{"compound": "α-cristobalite SiO2(101) at a hydroxyl coverage of 4.9 nm⁻² (one OH per silanol Si)", "system": "reaction O-H* + ZrCp(NMe2)3 → O-Zr(NMe2)3* + CpH (first ligand exchange), calculated in a cell of 1.63 square nanometers", "method": "RPBE//r²SCAN+rVV10", "remark": "not checked against measurements; includes a rearrangement after desorption; other bonds change too", "energy of desorption of the volatile reaction product [eV]": -1.02}
{"compound": "Rh(111) (clean surface)", "system": "ordered monolayer of the sulfonic acid C4H10O3S (R-SO3H → RSO3* + ½ H2, R = butyl), grafting density 4.6 molecules/nm², 2 per simulation cell", "method": "rev-vdW-DF2", "remark": "this kind of calculation missed its lab check", "ML thickness (top atom of uncoated substrate to top atom of film, leaving out H) [angstrom]": 7.1}